compound & space group & system & method & quadrupole coupling eQVzz/h of ⁶⁹Ga [MHz] & net spin on the atom (in its Voronoi cell) [electrons] \\
\hline
β-gallium oxide & C2/m, monoclinic & Fe$_\text{Ga}$–F$_\text{O}$ complex, charge 0, spin 2, on the O site with 3 Ga at a mean 1.91 Å and the Ga site with 6 O at a mean 2.00 Å, about C1 symmetry, nucleus: Ga with 4 O at 1.82 to 1.87 Å, 3.3 Å from the atom with the most spin & PBEsol on HSE06 geometries & 17.5 & 0.006 \\